Compound  Symmetry  Functional  Remark  Mixing energy relative to KIn3 and KGa3 in the Fm-3m structure [meV/atom]
KInGa2  Fm-3m  MACE-MPA-0 (machine-learned potential)  doubtful: the cell and its end members may not have kept one structure  -27.36